A free-standing [001] nanowire (d = 0.74 nm) of nickel monosilicide (NiSi) (space group Pnma, No. 62) (periodic Ni₁₀Si₁₀ cell of 20 atoms, current parallel to the wire, at 300 K) was studied in r2SCAN (remark: not checked against measurements; partly reconstructed from the ideal cut; very sensitive to the Fermi level), where its ballistic conductance equals 3.05 G₀, its ballistic conductance per cross-sectional area equals 0.553 ×10¹⁵ S/m², its ratio to the bulk's ballistic conductance per area equals 1.10 and its ratio to the bulk's conductivity (at the same constant relaxation time) equals 0.504.